Q: What does rev-vdW-DF2 give for an adlayer of (CH3)3CN on Si-terminated Mo5Si3(110) (1.68 nm² cell)?
A: The work function (0.6 per nm²) is 4.57 eV, the mean Bader charge per adsorbate (0.6 per nm²) is -1.16 e, the work function (1.2 per nm²) is 4.26 eV, the mean Bader charge per adsorbate (1.2 per nm²) is -1.17 e, the work function (1.8 per nm²) is 3.99 eV and the mean Bader charge per adsorbate (1.8 per nm²) is -1.18 e.

Q: What does rev-vdW-DF2 give for an adlayer of Me-amd on Sc/Si-terminated ScSi(010) (axes c < a < b) (1.16 nm² cell, Me-amd: N,N'-dimethylacetamidinate)?
A: The work function (3.4 per nm²) is 2.02 eV and the mean Bader charge per adsorbate (3.4 per nm²) is -0.75 e.

Q: What does rev-vdW-DF2 give for CoAl(110) slab with Al/Co termination and a CO adsorbate layer (0.91 nm² cell)?
A: The work function (9.9 per nm²) is 5.91 eV, the mean Bader charge per adsorbate (9.9 per nm²) is -0.31 e, the work function (11.0 per nm²) is 5.88 eV, the mean Bader charge per adsorbate (11.0 per nm²) is -0.32 e, the work function (13.2 per nm²) is 5.88 eV and the mean Bader charge per adsorbate (13.2 per nm²) is -0.33 e.

Task: estimate the r2SCAN+rVV10 result for platinum (111) surface, bare before adsorption, with 1.2 × 10¹⁴ H atoms/cm² adsorbed (0.80 nm² cell) (remark: r2SCAN+rVV10's magnetism here may be an artefact; this method missed its lab check on level shifts).
Answer: work function 5.74 eV and change in work function from the unmodified surface -0.06 eV

Q: What does DFT-r2SCAN give for a freestanding NW (wire axis ∥ [110], D = 0.79 nm) of Mo (space group Im3̄m) (14 atoms per repeat) (remark: this method missed its lab check on elements' work functions; magnetic here, unlike the bulk, perhaps spuriously)?
A: The work function is 3.70 eV.

Task: estimate the r2SCAN+rVV10 result for an isolated Zr atom on unsupported graphene with a 21.8° tilt GB made up of five- and seven-membered rings (where it lands, in a periodic sheet of 96 atoms).
Answer: work function (on the atom's side) 3.80 eV

Task: estimate the r2SCAN+rVV10 result for pseudomorphic Ru on Re(0001) (2 monolayers).
Answer: work function 5.03 eV, shortest distance from the first layer to substrate Re 2.66 Å, Bader charge per atom of the first layer -0.02 e, magnitude of the top layer's Hirshfeld spin moment per atom 0.00 μB and top layer's d-band centre relative to the Fermi level -1.46 eV

Q: What does r2SCAN+rVV10 give for an inhibitor layer of acetone (bound by acetone → C3H5O* + ½ H2) on bare W(110) (1.48 nm² cell, 0.7 molecules per nm²)?
A: The work function is 4.53 eV.

Task: estimate the rev-vdW-DF2 result for an adlayer of atomic H on Si-terminated tetragonal WSi2(112) (1.24 nm² cell).
Answer: work function (16.9 per nm²) 4.91 eV and mean Bader charge per adsorbate (16.9 per nm²) -0.54 e

Task: estimate the rev-vdW-DF2 result for a layer of surface-bound NH₂ on a (110) slab of tetragonal MoSi₂ terminated by both Mo and Si atoms (1.25 nm² cell).
Answer: work function (0.8 per nm²) 4.15 eV, mean Bader charge per adsorbate (0.8 per nm²) -0.70 e, work function (3.2 per nm²) 3.38 eV, mean Bader charge per adsorbate (3.2 per nm²) -0.71 e, work function (5.6 per nm²) 2.97 eV and mean Bader charge per adsorbate (5.6 per nm²) -0.73 e

Task: estimate the rev-vdW-DF2 result for an adlayer of dmap on Si-terminated NiSi2(111) (1.15 nm² cell, dmap: 1-dimethylamino-2-propoxide) (remark: the surface itself rearranges; a forced packing, past saturation).
Answer: work function (6.1 per nm²) 2.96 eV and mean Bader charge per adsorbate (6.1 per nm²) -0.83 e

Task: estimate the rev-vdW-DF2 result for an adlayer of C6H6 on Mo/N-terminated β-Mo2N(001) (1.62 nm² cell) (remark: at best metastable in rev-vdW-DF2; a forced packing, past saturation).
Answer: work function (3.1 per nm²) 3.46 eV, mean Bader charge per adsorbate (3.1 per nm²) -0.65 e, work function (3.7 per nm²) 3.54 eV and mean Bader charge per adsorbate (3.7 per nm²) -0.46 e

Q: What does rev-vdW-DF2 give for atomic P overlayer on the Al-terminated (001) plane of theta-phase CuAl₂ (1.46 nm² cell) (remark: the surface itself rearranges)?
A: The work function (5.5 per nm²) is 5.40 eV, the mean Bader charge per adsorbate (5.5 per nm²) is -1.89 e, the work function (6.2 per nm²) is 5.41 eV, the mean Bader charge per adsorbate (6.2 per nm²) is -1.72 e, the work function (6.8 per nm²) is 5.38 eV and the mean Bader charge per adsorbate (6.8 per nm²) is -1.58 e.

Q: What does rev-vdW-DF2 give for an adlayer of atomic Al on Al-terminated γ-TiAl(110) (1.37 nm² cell)?
A: The work function (17.5 per nm²) is 4.44 eV and the mean Bader charge per adsorbate (17.5 per nm²) is -0.04 e.

Task: estimate the rev-vdW-DF2 result for an adlayer of OH on Ir(111) (1.03 nm² cell) (remark: at best metastable in rev-vdW-DF2; lies above a mixture of thinner and denser layers in rev-vdW-DF2).
Answer: work function (3.9 per nm²) 5.50 eV, mean Bader charge per adsorbate (3.9 per nm²) -0.40 e, work function (9.7 per nm²) 5.87 eV and mean Bader charge per adsorbate (9.7 per nm²) -0.39 e

Q: What does rev-vdW-DF2 give for an adsorbate layer of CHC on Al₃Ti(110) with Al termination (1.4 nm² cell) (remark: the surface itself rearranges; at best metastable in rev-vdW-DF2; may be far too high, as forms that rebuild the surface were set aside)?
A: The work function (12.9 per nm²) is 3.13 eV.

Task: estimate the PBEsol on rescaled r2SCAN geometries result for a suspended (100)-oriented film, 0.92 nm in thickness, of NZr (space group Fm3̄m) (4 atomic layers) (remark: this method missed its lab check on elements' work functions).
Answer: work function 2.19 eV

Task: estimate the rev-vdW-DF2 result for CH₃ adsorbed on Rh(111) (1.01 nm² cell) (remark: a forced packing, past saturation).
Answer: work function (10.9 per nm²) 4.52 eV, mean Bader charge per adsorbate (10.9 per nm²) -0.17 e, work function (11.9 per nm²) 4.26 eV and mean Bader charge per adsorbate (11.9 per nm²) -0.16 e

Q: What does r2SCAN+rVV10 give for a single Sc atom on free-standing graphene with a one-ring six-atom hole (where it lands, in a periodic sheet of 66 atoms)?
A: The work function (on the atom's side) is 4.83 eV.

Q: What does r2SCAN+rVV10 give for coherently strained Nb on Ag(110) (1 monolayer)?
A: The work function is 4.20 eV, the shortest distance from the first layer to substrate Ag is 2.84 Å, the Bader charge per atom of the first layer is 0.64 e, the magnitude of the top layer's Hirshfeld spin moment per atom is 1.19 μB and the top layer's d-band centre relative to the Fermi level is 0.28 eV.

Q: What does RPBE on rescaled r2SCAN geometries give for a free-standing 1.27 nm diameter [111] nanowire of Cu (space group Fm-3m) (69 atoms per repeat) (remark: this method missed its lab check on elements' work functions)?
A: The work function is 4.13 eV.

Task: estimate the DFT-r2SCAN result for a free-standing 0.75 nm thick (110) film of TiN (space group Fm-3m) (5 atomic layers) (remark: this method missed its lab check on elements' work functions).
Answer: work function 2.94 eV

Task: estimate the rev-vdW-DF2 result for an adlayer of iPr-dad on Co/Si-terminated CoSi(100) (1.56 nm² cell, iPr-dad: 1,4-diisopropyl-1,4-diazabutadiene).
Answer: work function (2.6 per nm²) 3.23 eV and mean Bader charge per adsorbate (2.6 per nm²) -1.16 e

Task: estimate the rev-vdW-DF2 result for an adlayer of CN on N-terminated ε-TaN(10-11) (1.12 nm² cell).
Answer: work function (0.9 per nm²) 4.51 eV, mean Bader charge per adsorbate (0.9 per nm²) -1.40 e, work function (1.8 per nm²) 4.75 eV, mean Bader charge per adsorbate (1.8 per nm²) -1.26 e, work function (3.6 per nm²) 5.14 eV and mean Bader charge per adsorbate (3.6 per nm²) -1.33 e

Q: What does rev-vdW-DF2//r2SCAN+rVV10 give for initially clean RuAl(110) after adsorption of 4.0 N atoms per nm² (1.00 nm² cell) (remark: r2SCAN+rVV10 missed its lab check on level shifts; r2SCAN+rVV10's magnetism here may be an artefact)?
A: The work function is 5.37 eV and the change in work function from the unmodified surface is 0.44 eV.

Q: What does rev-vdW-DF2 give for an adsorbate layer of NH₂ on Al₃Ta(110) with Al termination (1.4 nm² cell)?
A: The work function (5.7 per nm²) is 2.56 eV, the mean Bader charge per adsorbate (5.7 per nm²) is -0.94 e and the work function (7.2 per nm²) is 2.44 eV.

Task: estimate the r2SCAN+rVV10 result for coherently strained Fe on Au(110) (2 monolayers) (remark: two layers have merged into one denser, buckled layer).
Answer: work function 4.49 eV, shortest distance from the first layer to substrate Au 2.63 Å, Bader charge per atom of the first layer 0.24 e, magnitude of the top layer's Hirshfeld spin moment per atom 3.13 μB and top layer's d-band centre relative to the Fermi level -1.43 eV

Q: What does rev-vdW-DF2 give for Al/Ir-terminated IrAl(110) with an adlayer of N atoms (1.02 nm² cell) (remark: the surface itself rearranges; at best metastable in rev-vdW-DF2)?
A: The work function (13.7 per nm²) is 5.09 eV and the mean Bader charge per adsorbate (13.7 per nm²) is -1.60 e.

Task: estimate the r2SCAN+rVV10 result for coherently strained Au on Ir(100) (1 monolayer).
Answer: work function 5.32 eV, shortest distance from the first layer to substrate Ir 2.87 Å, Bader charge per atom of the first layer -0.08 e, magnitude of the top layer's Hirshfeld spin moment per atom 0.00 μB and top layer's d-band centre relative to the Fermi level -3.79 eV

Q: What does rev-vdW-DF2 give for an adsorbate layer of N(CH₃)₂ on NbSi₂(101̄2) with Si termination (1.53 nm² cell)?
A: The work function (0.7 per nm²) is 4.46 eV, the mean Bader charge per adsorbate (0.7 per nm²) is -0.72 e, the work function (2.0 per nm²) is 3.68 eV, the mean Bader charge per adsorbate (2.0 per nm²) is -0.75 e, the work function (3.3 per nm²) is 3.50 eV and the mean Bader charge per adsorbate (3.3 per nm²) is -0.75 e.

Q: What does PBEsol on rescaled r2SCAN geometries give for a suspended (001)-oriented film, 0.64 nm in thickness, of Si₂Ti (space group Fddd) (with a the shortest axis and c the longest, 3 atomic layers, with 5.1 O atoms/nm² adsorbed in an ordered layer on the top face) (remark: this method missed its lab check on elements' work functions)?
A: The work function (mean of the top and bottom faces) is 4.37 eV.

Q: What does r2SCAN+rVV10 give for coherently strained Nb on Al(110) (3 monolayers)?
A: The work function is 3.69 eV, the shortest distance from the first layer to substrate Al is 2.79 Å, the magnitude of the top layer's Hirshfeld spin moment per atom is 0.43 μB and the top layer's d-band centre relative to the Fermi level is 0.79 eV.